First-principles data

- the gas-phase dissociative electron attachment e⁻ + HfHF3 → HfHF2⁻ + F: ωB97M-V//ωB97X-D3(BJ) (remark: not checked against measurements) thermochemical threshold energy at 0 K 6.27 eV
- gas-phase reaction e + BHI → BH + I⁺ + 2e: PBE0-D3(BJ)//ωB97X-D3(BJ) (remark: not checked against measurements) thermochemical threshold energy at 0 K 13.56 eV
- gas-phase dissociative attachment (e + Co(NH2)2 → NH2 + Co(NH2)⁻): PBE0-D3(BJ)//ωB97X-D3(BJ) (remark: not checked against measurements) thermochemical threshold energy at 0 K 2.60 eV
- the gas-phase dissociative electron attachment e⁻ + HC3N → CHCC⁻ + N, parent molecule: cyanoacetylene: ωB97M-V//ωB97X-D3(BJ) (remark: not checked against measurements; a ground state's spin is unsure) thermochemical threshold energy at 0 K 6.48 eV